DFT results

Mg-Hf co-doped wurtzite Al$_{0.75}$Sc$_{0.25}$N with 8.33% Mg and 8.33% Hf on the cation sites, zero stress, single Al$_{28}$Sc$_{12}$Hf$_4$Mg$_4$N$_{48}$ SQS, monodomain state; r²SCAN (remark: the same calculation in r2SCAN+rVV10 missed its lab check); piezoelectric tensor component d$_{33}$: 26.1 pm/V; piezoelectric tensor component d$_{31}$: -9.4 pm/V; piezoelectric tensor component d$_{15}$: -2.4 pm/V; d33,f piezo coefficient of a clamped thin film (c-axis direction): 13.46 pm/V
polar Pca2₁ phase of ZrO$_2$ with 6.25 cat.% Ga and 6.25 cat.% Nb, unstressed, one Zr$_{28}$Ga$_2$Nb$_2$O$_{64}$ special quasi-random structure, single-domain, long axis labelled 1, positive 3 along the polarization relative to the fluorite parent phase; LDA (remark: not checked against measurements); piezoelectric tensor component d$_{33}$: -3.2 pm/V; piezoelectric tensor component d$_{31}$: -2.7 pm/V; piezoelectric tensor component d$_{32}$: -3.2 pm/V; piezoelectric tensor component d$_{15}$: -3.0 pm/V; piezoelectric tensor component d$_{24}$: 12.1 pm/V; d33,f piezo coefficient of a clamped thin film (c-axis direction): -5.11 pm/V
wurtzite Al0.67Sc0.33N with Gd on 8.33% of the cation sites, stress-free, one quasi-random Al28Sc16Gd4N48 cell, single domain; r2SCAN+rVV10 (remark: this method missed its lab check); piezoelectric tensor component d$_{33}$: 24.4 pm/V; piezoelectric tensor component d$_{31}$: -9.3 pm/V; piezoelectric tensor component d$_{15}$: -3.2 pm/V; d33,f piezo coefficient of a clamped thin film (c-axis direction): 12.39 pm/V
wurtzite GaN doped with 29.2% Sc on the cation sites, zero stress, single Ga$_{34}$Sc$_{14}$N$_{48}$ SQS, monodomain state; LDA (remark: the same calculation in r2SCAN+rVV10 missed its lab check); piezoelectric tensor component d$_{33}$: 10.8 pm/V; piezoelectric tensor component d$_{31}$: -4.4 pm/V; piezoelectric tensor component d$_{15}$: -3.7 pm/V; d33,f piezo coefficient of a clamped thin film (c-axis direction): 6.40 pm/V